First-principles data

With PBEsol on HSE06 geometries, we obtain for interstitial Ir in monoclinic HfO2 (P21/c) (charge 0, spin 1/2, about C1 symmetry, nucleus: Hf with 7 O at 2.11 to 2.25 Å and 1 Ir at 2.51 Å, 2.51 Å from the atom with the most spin) (remark: hardly checked against measurements for such a metal; this charge is never the stable one; the isotropic part lacks core polarization) an A<sub>iso</sub>(¹⁷⁷Hf) of -7.80 MHz and a ¹⁷⁷Hf dipolar HFC A<sub>dip</sub> (A∥ = A<sub>iso</sub> + 2A_dip) of -0.44 MHz.